First-principles data

Within r²SCAN+U, triclinic CoV3O8 (P1) is found to have a constant-volume specific heat (Cv, 298 K) of 0.646 J/(g K).
monoclinic CdSnAsP (Cc) was studied in r²SCAN+rVV10 and r²SCAN, where its dimensionless Fröhlich coupling strength for electrons equals 0.061, its conduction-band polaron binding energy equals 2.0 meV, its e⁻ polaron eff. mass equals 0.040 m₀, its Fröhlich α (holes) equals 0.142, its hole-polaron binding energy Eb equals 4.6 meV and its mean polar LO phonon energy equals 32 meV.
Sr3US6 (R-3c) was studied in r²SCAN+rVV10 (remark: without LO-TO splitting), where its highest Γ-point phonon frequency equals 377 cm-1.
Within DFT-r2SCAN, monoclinic CrOSe (C2/m) (at 600 K) is found to have a 3rd-order/2nd-order force ratio in percent for thermal displacements with classical statistics of 24, a four-phonon scattering as a percentage of all scattering of heat-carrying phonons of 8 and an off-diagonal contribution to lattice thermal conductivity in percent of 2.
Within r²SCAN with spin–orbit coupling, cubic Lu3TlC (Pm-3m) (remark: The undoped crystal's own electrons and holes change the coefficient by 10 μV/K or more up to 10²⁰ per cm³ at 300 K, up to 10²⁰ at 600 K and up to 10²¹ at 900 K, and the second set's often at heavier doping and lower temperature too. Those values, of which some even have their sign reversed, hang on the overlap, and on giving electrons and holes the same relaxation time. r2SCAN can close a real gap. HSE06 gives these bands no gap) is found to have a S_undoped(300 K) of -64 μV/K, a S_undoped(600 K) of -51 μV/K and a S_undoped(900 K) of -37 μV/K.
YRh2GeSi (I4mm) was studied in DFT-r2SCAN, where its temperature coefficient of resistivity at 300 K equals 0.38 % per K, its electrical resistivity at 77 K equals 3.2 micro-ohm cm, its 8 nm wire resistivity at 300 K along the best of three axes equals 25 micro-ohm cm, its current-weighted average electron MFP ⟨ℓ⟩ at 300 K equals 7.8 nm, its Drude momentum relaxation time at 300 K equals 12 fs and its electronic thermal conductivity LσT at 300 K (Wiedemann–Franz) equals 32 W m-1 K-1.
Within DFT-r2SCAN, Pd7Se2 (P21/c) is found to have a slope of ω(P) for the highest-energy phonon of 2.7 cm-1/GPa, a Grüneisen parameter γi of the highest-wavenumber mode of 1.76, a min. Grüneisen γ (modes ≥ 50 cm-1) of 1.76 and an incompressibility of 144 GPa.
tetragonal Zr5Te4 (I4/m) (at 600 K) was studied in DFT-r2SCAN, where its Λ_median of heat-carrying phonons equals 20 nm, its thermal-conductivity-weighted median phonon group velocity equals 2.1 km s⁻¹ and its τ_median of heat-conducting phonons equals 9.5 ps.